Calculated properties

rhombohedral CaHfO3 (calcium hafnate) (R-3)
functional: r²SCAN
volumetric mass density: 6.56 g cm⁻³
decomposition energy (negative if stable): 31 meV atom⁻¹
cohesive energy: 7.02 eV/atom

Pd (Fm-3m)
functional: GGA-PBEsol
magnetization M: 0.00 Bohr magnetons per atom

orthorhombic MgAlO(PO4) (Pnnm)
functional: r²SCAN
E_form: -2.85 eV/atom
expt.: MgAlO(PO4) (phase not stated): formation enthalpy = -2405 kJ/mol

perovskite calcium titanate (Pnma)
functional: r2SCANh
calculated bandgap: 3.68 eV
expt.: band gap = 3.49 eV (perovskite, commercial sample)

hexagonal Zr2GeN (P63/mmc), Fe at an interstitial site
functional: r²SCAN
relaxation volume of one Fe interstitial: 10.6 Å³
M_tot(host cell + one Fe atom) − M_tot(host cell): 1.51 μ_B

La17FeSn6O36 (P1)
functional: r²SCAN
remark: the magnetic order is undecided
magnetization M: 0.08 Bohr magnetons per atom

zinc-blende mercury selenide(211) surface
functional: r2SCAN+rVV10
E_surf: 0.31 J/m^2

monoclinic Sr2Sc2O5 (C2/m), Mg dopant on a Sc site
functional: r2SCAN, against HSE06's band edges
donor energy level below the bottom of the conduction band: 4.21 eV
energy separation between the deepest defect level and the nearest band edge: 1.05 eV
acceptor CTL w.r.t. VBM: 1.05 eV
classical capture barrier: 0.71 eV
acceptor-related photoluminescence band maximum ħω_max: 2.34 eV